Formula & Symmetry & Theory & Result \\
\hline
O₂V(B) & C2/m & GGA-PBEsol & 300 K current-weighted mean free path of conduction electrons 0.99 nm; conductivity spin polarization (σ_maj − σ_min)/(σ_maj + σ_min) 100 % \\
GdZnSn2 & P4/nmm & GGA-PBEsol & 300 K current-weighted mean free path of conduction electrons 5.8 nm; current spin polarisation magnitude abs(P) 0.0 % \\
Fe3Pt5 & Cmmm & GGA-PBEsol & 300 K current-weighted mean free path of conduction electrons 5.3 nm; current spin polarisation magnitude abs(P) 0.0 % \\